ordered Al₀.₈Ga₀.₂As₀.₂Sb₀.₈ (#8) was studied in LAK, where its energy of mixing from Ga5AsSb4 and Al5AsSb4 in the Cm structure equals 9.076 meV/atom.